[r²SCAN] monoclinic Ga5Sc3O12 (Pm): net magnetization = 0.00 μB/atom